Zr2AlC MAX phase, compare: mixture by PBE -> equilibrium volume V0 (GGA-PBE) 17.43 Å3/atom, PBE formation energy -0.675 eV per atom
NbBe2B2 in #139, compare: mixture by PBE -> equilibrium volume V0 (GGA-PBE) 8.69 Å3/atom, PBE formation energy -0.438 eV per atom
Mo6IrSi in Pm-3, compare: mixture by PBE -> equilibrium volume V0 (GGA-PBE) 15.18 Å3/atom, PBE formation energy -0.217 eV per atom